{"compound": "S8Ti3V", "space_group": "P2/m", "method": "PBE+D3(BJ)", "DOS near EF (about ±0.4 eV) [states/eV per atom]": 0.376, "electron spin polarization in an energy window around EF [%]": 30.80, "largest atomic spin magnetic moment [μ_B]": 0.808}
{"compound": "beta-Fe2O5P", "space_group": "I41/amd", "system": "-0.5% uniaxial strain along [110]", "method": "r²SCAN", "remark": "doubtful: the result may have an error that comes from the set-up or the analysis", "DOS near EF (about ±0.4 eV) [states/eV per atom]": 0.127}